Simulation summary

Within PBEsol ΔSCF on r2SCAN geometries, tungsten-site tantalum neighboring a tungsten vacancy in tungstenite (WS2) [P6_3/mmc] (2H polytype, at the measured lattice, charge -1, atom: W with 6 S at 2.40 to 2.41 Å, 3.2 Å from the defect) (remark: such values missed their lab check, which had only other elements) is found to have a core-level W 4f binding-energy shift (relative to the perfect crystal) of -0.43 eV.